First-principles data

1. Ti2Ni3Cu (11-20) surface (P-3m1), 4.1 Å thin film: PET-OMat-S (machine-learned potential) E_surf 1.73 J/m2
2. CaVGe3 (10-10) surface (P63/mmc), 15.9 Å thin film: r2SCAN E_surf 0.97 J/m2